Computed values

Compound	Space group	Case	Theory	Remark	Result
rhombohedral Ba₂BiSbO₆	-	-1% biaxial strain parallel to (0001)	r2SCAN	-	median energy of the optical transitions 7.727 eV; energy relative to the unstrained cell 2.417 meV/atom; mean in-plane stress, positive in tension -2.263 GPa
monoclinic SrZrTi₂O₇	C2	-	B1WC	-	computed smallest direct gap 5.490 eV
TaAu5	P-62m	-	EAM (force field)	without LO-TO splitting	highest zone-center phonon 117 cm⁻¹
SnSeTe	C2/m	-0.5% biaxial strain in the (100) plane	LDA	-	computed band gap 0.00 eV